DFT results

| Crystal | Symmetry | Case | Method | Result |
|---|---|---|---|---|
| orthorhombic TlCs2Cl3 | Immm | (001) plane strained biaxially by -0.75% | r2SCAN meta-GGA | cell volume per atom 39.2 A^3/atom |
| Ca4SrO5 | I4/m | - | DFT (PBEsol) | computed smallest valence-to-conduction band gap at the same k-point 3.451 eV |
| monoclinic AuCuTlRbI4 | C2 | - | HSE06 hybrid DFT | average distance from Au to its 3 nearest neighbors 2.661 Å; average distance from Cu to its 3 nearest neighbors 2.587 Å |
| triclinic Ag3CuGe2S4Te2 | P1 | - | PBE0-1/3+SOC | excess enthalpy over a mechanical mixture of Imm2 Ag2GeS2Te and Imm2 Cu2GeS2Te 3.006 meV/atom |
| tetragonal ZnBeTe2 | P-4m2 | +1.6% uniaxial deformation along [110] | DFT (PBEsol) | computed band gap 1.61 eV |
| cubic CaF2 | - | +2.25% [001]/[110] shear strain | DFT (PBEsol) | energy difference ΔE with respect to the unstrained lattice 0.688 meV/atom; shear stress component 0.738 GPa |
| chalcopyrite-type CuPN2 | - | - | r2SCANh | computed smallest valence-to-conduction band gap at the same k-point 3.341 eV |
| Ruddlesden-Popper ZrBa2O4 | - | -1% uniaxial deformation along [100] | r2SCAN meta-GGA | softest optical mode frequency at q = 0 (negative if unstable) 83.81 cm⁻¹; isotropic average of the lattice thermal conductivity tensor at 300 K 4.104 W m⁻¹ K⁻¹; κL perpendicular to c at 300 K 4.474 W m⁻¹ K⁻¹; c-axis component of the lattice thermal conductivity tensor at 300 K 3.364 W m⁻¹ K⁻¹; Tr(κL)/3 at 300 K with zero isotopic mass variance 4.122 W m⁻¹ K⁻¹ |